- Si dangling bond (backed by two N and one O) near the interface of SiO2 on Si3N4, 0.7 Å into the amorphous Si3N4 from interface 2: TASK (remark: one site in one model; shallow levels aren't counted; its depth differs with its charge) stable charge with the Fermi level at the VBM of amorphous Si3N4 1 e, stable charge with the Fermi level at the CBM of amorphous Si3N4 -1 e